DFT results

Q: What does transition-state theory on ωB97M-V//r2SCAN+rVV10 give for the reaction O-H* + MoO2Cl2 → O-MoO2Cl* + HCl at a full inhibitor layer of pivalic acid (bound by tBuCOOH + OH* → C5H9O2* + H2O; 2.8 per nm²), less one molecule per cell, on amorphous SiO2 with 4.1 OH per nm² (1.45 nm² cell, gas at 10 Pa) (remark: not checked against measurements; one patch of a glass that a learned potential made; the slab has a lower form; with estimated vibrations)?
A: The common logarithm of the net per-site reaction rate in s⁻¹ at 250 °C, competition from other reactions ignored is -1.2, the common logarithm of the net per-site reaction rate in s⁻¹ at 400 °C, competition from other reactions ignored is -1.2 and the common logarithm of the net per-site reaction rate in s⁻¹ at 550 °C, competition from other reactions ignored is -1.1.